gallium molybdenum oxide GaMo₂O₆ [P4₂/mnm] by DFT (PBEsol) -> density 6.27 g/cm^3, D(EF) 0.34 per eV per atom
cesium vanadium chloride Cs₅V₂Cl₉ [F222] by r2SCAN+rVV10 -> cell volume per atom 32.0 Å^3/atom